SrMg4Cu (space group Pmma) was studied in r²SCAN, where its E_form equals -0.08 eV atom⁻¹.

V5Mn3 (space group P4/mmm) was studied in r²SCAN, where its reflectance dip wavelength equals 460 nm and its minimum reflectance of the dip equals 54 %.

CaTlRb₂Cl₅ (space group P4/mmm, no. 123) was studied in r2SCAN+rVV10, where its E_form equals -2.18 eV atom⁻¹.

Within r²SCAN, Cs₃B₁₂H₁₂Cl (space group R3̄m, no. 166) is found to have an average Cs Bader charge of 0.88 e, an average B Bader charge of 0.50 e, an average H Bader charge of -0.65 e and an average Cl Bader charge of -0.86 e.

Within r²SCAN, Ga₄In₃Zn₂ (space group P1̄, no. 2) is found to have a shortest Zn–Ga bond length of 2.52 Å and a shortest In–Ga bond length of 2.86 Å.

Within r²SCAN, CuPrSi (space group P6₃/mmc, no. 194) is found to have a Cu-site V_zz of 8.00 ×10²¹ V/m², an asymmetry parameter of the electric field gradient at Cu of 0.00, a magnitude of C_Q(Cu) of 42.5 MHz, a maximum copper nuclear quadrupole resonance (NQR) frequency of 21.3 MHz, a Si-site V_zz of -0.38 ×10²¹ V/m² and an asymmetry parameter of the electric field gradient at Si of 0.00.

Within r2SCAN with spin–orbit coupling, C₁₈H₁₄O₄S₃ (space group P2₁, no. 4) is found to have an energy separation of the spin-split valence bands of 0.00 meV and a spin-orbit-induced spin splitting in the conduction band of 0.00 meV.

Within r²SCAN, AuCrY₂C (space group P4/mmm, no. 123) is found to have a C-site V_zz of -2.80 ×10²¹ V/m² and an asymmetry parameter of the electric field gradient at C of 0.00.